{"compound": "Zr2MoN3", "space_group": "#11", "method": "r2SCAN", "bulk modulus B [GPa]": 264}
{"compound": "HgZn2S3", "space_group": "#1", "method": "PET-MAD-S 1.6+D3(BJ) (machine-learned potential)", "bulk modulus B [GPa]": 66}
{"compound": "BaScCuTe2Se", "space_group": "Cmc21", "method": "MACE-MPA-0 (machine-learned potential)", "bulk modulus B [GPa]": 39}
{"compound": "HfTl2Cl4Br2", "space_group": "#12", "method": "PBEsol", "bulk modulus B [GPa]": 13}
{"compound": "ordered PtGe0.5Si0.5", "space_group": "#26", "method": "MACE-MPA-0 (machine-learned potential)", "bulk modulus B [GPa]": 170}
{"compound": "Zn2Cd3Se2Te3", "space_group": "#44", "method": "Stillinger-Weber (force field)", "bulk modulus B [GPa]": 50}
{"compound": "NiZrHf2", "space_group": "#62", "method": "PET-OMat-S (machine-learned potential)", "bulk modulus B [GPa]": 106}
{"compound": "In2ZnLa3", "space_group": "#123", "method": "PBEsol", "bulk modulus B [GPa]": 52}
{"compound": "Fe2Pd6Cu", "space_group": "Fmmm", "method": "r2SCAN", "bulk modulus B [GPa]": 177}
{"compound": "Co3Si2Ge", "space_group": "#164", "method": "r2SCAN", "bulk modulus B [GPa]": 208}
{"compound": "In2Se2S3", "space_group": "#12", "method": "SevenNet-l3i5+D3(BJ) (machine-learned potential)", "bulk modulus B [GPa]": 22}
{"compound": "Hg6CdSeTe2S4", "space_group": "#8", "method": "Stillinger-Weber (force field)", "bulk modulus B [GPa]": 56}
{"compound": "Ni5Mo", "space_group": "#216", "method": "HSE06", "bulk modulus B [GPa]": 245}
{"compound": "Ni4Pt7", "space_group": "#2", "method": "PBEsol", "bulk modulus B [GPa]": 257}
{"compound": "AgAl8", "space_group": "I4/mmm", "method": "PBEsol", "bulk modulus B [GPa]": 86}
{"compound": "AlGaTiO5", "space_group": "Cmc21", "method": "MACE-MPA-0 (machine-learned potential)", "bulk modulus B [GPa]": 157}
{"compound": "CoPd2PtNi8B4", "space_group": "Cm", "method": "SevenNet-l3i5 (machine-learned potential)", "bulk modulus B [GPa]": 216}
{"compound": "Co3Mn2Si", "space_group": "#65", "method": "r2SCAN", "bulk modulus B [GPa]": 210}
{"compound": "Bi4Sc2Ag5Li", "space_group": "#12", "method": "PET-MAD-S 1.6 (machine-learned potential)", "bulk modulus B [GPa]": 59}
{"compound": "Cu3Co3Pt2", "space_group": "#21", "method": "EAM (force field)", "bulk modulus B [GPa]": 177}
{"compound": "Cu5Au2Pd4", "space_group": "#12", "method": "PET-OMat-S (machine-learned potential)", "bulk modulus B [GPa]": 149}
{"compound": "Sc4Mg5", "space_group": "#139", "method": "HSE06", "bulk modulus B [GPa]": 47}
{"compound": "Al8Pt2RhIr5", "space_group": "#69", "method": "PET-OMat-S (machine-learned potential)", "bulk modulus B [GPa]": 209}
{"compound": "CsFrTeCl6", "space_group": "#216", "method": "PET-MAD-S 1.6 (machine-learned potential)", "bulk modulus B [GPa]": 15}
{"compound": "Al2NbSr3O9", "space_group": "#164", "method": "HSE06", "bulk modulus B [GPa]": 176}
{"compound": "Nb8Ni3Pt", "space_group": "C2/m", "method": "MACE-MPA-0 (machine-learned potential)", "bulk modulus B [GPa]": 191}
{"compound": "LiCu2AgCl4", "space_group": "I-4", "method": "PET-OMAD-S (machine-learned potential)", "bulk modulus B [GPa]": 41}
{"compound": "PdNiCs2C4N4Br2", "space_group": "#139", "method": "r2SCAN", "bulk modulus B [GPa]": 34}
{"compound": "Hf3Zr3CoIn2", "space_group": "P-62m", "method": "PET-OMat-S (machine-learned potential)", "bulk modulus B [GPa]": 99}
{"compound": "Zn2Au2LaMg", "space_group": "#12", "method": "r2SCAN", "bulk modulus B [GPa]": 85}
{"compound": "Sc3CAs", "space_group": "#63", "method": "PBEsol", "bulk modulus B [GPa]": 109}
{"compound": "Rh4MgSr", "space_group": "#216", "method": "HSE06", "bulk modulus B [GPa]": 138}